ordered Hf₀.₅Ti₀.₅C (No. 166) by PBEsol => magnetic moment 0.0 μB/atom
SnNb₇ (No. 69) by r2SCAN => magnetic moment 0.0 μB/atom
Bi₃OSe₃ (No. 176) by r2SCAN+rVV10 => magnetic moment 0.0 μB/atom
Cu2Cd Laves phase (P63/mmc) by r2SCAN => magnetic moment 0.0 μB/atom
YZr3Ir2 (Pmc21) by r2SCAN => magnetic moment 0.0 μB/atom
Nb₂Ba₄O₉ (No. 150) by r2SCAN => magnetic moment 0.0 μB/atom
Sc31ZrAg32 (Im-3m) by PBEsol => magnetic moment 0.0 μB/atom
La3CoGe3 (C2/m) by PBEsol => magnetic moment 0.0 μB/atom
Au₃Pd₄ (No. 71) by r2SCAN => magnetic moment 0.0 μB/atom
Ru₃ThSi₂ (No. 191) by r2SCAN => magnetic moment 0.0 μB/atom
Ni₉Co₃P₄ (No. 1) by r2SCAN => magnetic moment 0.0 μB/atom
NiHo₂Sb₄ (No. 115) by r2SCAN+rVV10 (remark: 4f moments left out) => magnetic moment 0.0 μB/atom
Ta₆₃HfN₆₄ (No. 225) by PBEsol => magnetic moment 0.0 μB/atom
CeRu2OsB2 (Cmmm) by r2SCAN => magnetic moment 0.0 μB/atom
Ga8RuTa7F48 (P1) by r2SCAN (remark: the magnetic order is undecided) => magnetic moment 0.0 μB/atom
GaLaTe₂ (No. 26) by r2SCAN => magnetic moment 0.0 μB/atom